Simulation summary

| Compound | System | Theory | Remark | Result |
|---|---|---|---|---|
| the aqueous reaction C6H15FSi4 (SMILES F[Si]12C[SiH]3C[SiH](C[SiH](C3)C1)C2) + H2O → C6H17FOSi4 (SMILES C[SiH]1C[SiH]2C[SiH](C1)C[Si](O)(F)C2) | undissociated molecules at 1 mol/L in pure water, no explicit solvent | PBE0-D3(BJ)/SMD//B3LYP-D4 | checked against only a few measurements | ΔrG(25 °C) -53.9 kJ mol⁻¹ |
| gas-phase reaction Rh(MeCp)(chd) → Rh(cyclo[CH2CHCHCHCHCH]) + cyclo[C(CH3)CHCH2CHCH] | chd: 1,3-cyclohexadiene | transition-state theory on PBE0-D3(BJ) with Lindemann falloff | the same calculation in ωB97M-V missed its lab check on main-group rates; the saddle lies below the separated products; a ground state's spin is unsure | log10(k/s⁻¹) at 300 °C and 100 Pa N2 -13.1 |